1. AuGa (P63/mmc), on the lattice of AuSn: HSE06 theoretical band gap 0.00 eV; vs measured: unstrained AuGa (B31, Pnma): band gap 0 eV (a metal, no gap)
2. Al1 Mg1 S4 Sc1 (Imma): LDA hole eff. mass (directional harmonic avg.) 0.583 m₀
3. Ga4 S1 Se7 (P1): PBEsol hole eff. mass (directional harmonic avg.) 2.200 m₀, shear modulus (VRH average) 17.54 GPa, VRH Young's modulus 42.46 GPa, maximum zone-centre vibrational frequency of the computational cell 364.1 1/cm, mixing energy relative to GaSe2 and GaS2 in the P1 structure 0.143 meV/atom, VRH Poisson's ratio 0.210
4. Al5 Cu1 (Pmmm): r2SCAN+SOC mean atomic volume 15.1 Å3/atom